Crystal  Space group  System  Method  Remark  ΔE relative to the FM-initialised state [meV per Cr atom]
tetragonal CaCrNiAs2  I-4m2  120° spin spiral  PBEsol  doubtful  104.9
2H delafossite cuprous chromite  -  up-up-down-down antiferromagnetic order  HSE06  doubtful: the k-mesh, or the interpolation on it, may be too coarse  0.066
monoclinic SrCuCrS3  P21/m  ↑↓↑↓ spin order  HSE06  doubtful: the k-mesh, or the interpolation on it, may be too coarse  25.34
Cr2Al  P-3m1  spins up-up-down  HSE06  doubtful: it includes the strain energy of another functional's geometry  -0.001